DFT results

Formula  Symmetry  Functional  Remark  Result
Cu4Ni2Sn3Sb3  R32  DFT-PBEsol  without LO-TO splitting  top optical phonon 249 cm⁻¹
NbNi6Si  P-6m2  DFT (LDA)  -  energy of formation -0.3 eV per atom